| formula | space group | functional | result | expt. |
|---|---|---|---|---|
| Ba1 F1 Sb1 Te2 | C2/m | r2SCAN+D3(BJ) | enthalpy of formation -1.73 eV/atom | - |
| Bi1 O4 Ta1 | P2/c | DFT-PBEsol | shear sound speed (polycrystalline) 2.476 km s⁻¹; elastic-constant Debye temperature T_D 348.4 K | - |
| TiVCSi | P-3m1 | DFT-PBEsol | incompressibility 197 GPa | - |
| famatinite-type Cu3SbSe4 | - | DFT-r2SCAN | unit cell dimension a 5.666 Å; cell parameter along the c axis 11.29 Å; crystal density 5.757 g/cm3; average distance from each atom to its closest neighbor 2.426 Å | a = 5.654, c = 11.256 Å (tetragonal), density 5.77 g/cm³ (stannite type, 298 K) |